Simulation summary

[LAK on r2SCAN geometries] amorphous InGaZnO4 (cooled at 270 K/ps), O atom (bonded to 1 Ga and 2 Zn; to 2 Ga and 2 Zn without the defect; 3.25 Å from the defect) at an O vacancy (charge 0; the missing O was bonded to 1 In, 1 Ga and 1 Zn; nearest metals Zn at 1.3 Å, Ga at 2.0 Å, In at 2.4 Å, Ga at 3.2 Å and Ga at 3.5 Å) (remark: such values missed their lab check; a learned potential made the glass): quadrupole coupling C_Q of ¹⁷O = 4.73 MHz
[DFT (r2SCAN)] a-InGaZnO (In:Ga:Zn = 4:2:3), O atom (bonded to 1 In, 1 Ga and 2 Zn at 1.88 to 2.41 Å), melt-quench model no. 2, without defects (remark: such values missed their lab check; a learned potential made the glass): quadrupole coupling C_Q of ¹⁷O = 2.53 MHz, field-gradient asymmetry η = 0.41
[DFT (r2SCAN)] amorphous In-Ga-Zn oxide (In:Ga:Zn = 5:1:3), O atom (bonded to 4 In at 2.16 to 2.24 Å), defect-free, quenched sample 3 (remark: such values missed their lab check; a learned potential made the glass): quadrupole coupling C_Q of ¹⁷O = 2.30 MHz, field-gradient asymmetry η = 0.70
[HSE06 on r2SCAN geometries] amorphous InZnO_x (In/Zn = 1/2), O atom (bonded to 2 In and 1 Zn at 1.90 to 2.14 Å), melt-quench model no. 2, without defects (remark: such values missed their lab check; a learned potential made the glass): quadrupole coupling C_Q of ¹⁷O = 4.35 MHz
[DFT (r2SCAN)] amorphous In2O3 (a-In2O3), O atom (bonded to 4 In; 3.12 Å from the defect) at an O vacancy (charge +2; the missing O was bonded to 3 In; nearest metals In at 2.4 Å, In at 2.6 Å, In at 2.8 Å, In at 3.8 Å and In at 3.9 Å) (remark: such values missed their lab check; a learned potential made the glass): quadrupole coupling C_Q of ¹⁷O = -3.83 MHz, field-gradient asymmetry η = 0.62
[DFT (r2SCAN)] a-InGaZnO (In:Ga:Zn = 1:3:6), O atom (bonded to 1 In, 1 Ga and 2 Zn at 1.87 to 2.47 Å), melt-quench model no. 1, without defects (remark: such values missed their lab check; a learned potential made the glass; the sign means little, as η is near 1): quadrupole coupling C_Q of ¹⁷O = 2.99 MHz, field-gradient asymmetry η = 0.94